Computed values

r2SCAN meta-GGA gives FrBrF2 (space group R-3m) a distance to the next valence band of 0.00 eV.
r2SCAN meta-GGA predicts that Cr2MnPd9 (space group P4/mmm) has a field gradient Vzz (Cr) of 0.36 ×10²¹ V/m², a field gradient's asymmetry (Cr) of 0.00, a quadrupole coupling size (Cr) of 1.30 MHz, a highest NQR line (Cr) of 0.648 MHz, a field gradient Vzz (Mn) of 0.12 ×10²¹ V/m² and a field gradient's asymmetry (Mn) of 0.00.
r2SCAN meta-GGA predicts that InNi2Ho2 (space group #65) has a unscreened plasma energy of free electrons of 4.50 eV, a least unscreened plasma energy over polarisations of 2.77 eV, a lowest plasmon of 12.76 eV, a plasmonic quality −ε1/ε2 at 633 nm of 0.39, a sunlight absorbed by an opaque piece of 40 % and a daylight through a 10 nm film of 31 %.
r2SCAN meta-GGA predicts that Ga2Ti5As (space group #38) has a colour CIELAB (L*) of 77, a colour CIELAB (a*) of 1, a colour CIELAB (b*) of 6 and a colour CIELAB (C*) of 6.
r2SCAN+U shifted to the HSE06 gap predicts that Mn5Mg7O12 (space group #156) has a refractive index at 589 nm (across c) of 1.89 and a refractive index at 589 nm (along c) of 1.91.
r2SCAN+rVV10 gives Sr3NaCl7 (space group #63) an electron mass (along a) of 0.44 m_e, an electron mass (along b) of 0.44 m_e and an electron mass (along c) of 0.50 m_e.
r2SCAN meta-GGA gives SnInRh3S2 (space group #166) a shear modulus of 64.3 GPa, a Young's modulus of 163 GPa, a Poisson ratio of 0.27, a density of 8.09 g/cm³, a hydrostatic bulk modulus of 117 GPa and a universal anisotropy index of 0.27.
r2SCAN with spin–orbit coupling gives IrAsCl2 (space group #156) a valence spin splitting of 75 meV and a conduction spin splitting of 72 meV.